First-principles data

## Cs2PdI6 (space group I4/mmm), +0.5% biaxial strain in the (001) plane
r2SCAN results
remark: doubtful
orientationally averaged effective hole mass (harmonic average): 1.024 m_0

## ordered Zr0.5Ti0.5PdSi2 (space group Pm), +1% isotropic strain within the (100) plane
r2SCAN results
calculated band gap: 0.0 eV